Computed values

With DFT (r2SCAN), we obtain for tetragonal Zr2Ge3 in I-4m2, tetragonal a calculated band gap of 0.00 eV.
Calculations on monoclinic Ba2PF in C2/m, monoclinic with DFT (r2SCAN) yield a calculated band gap of 1.07 eV.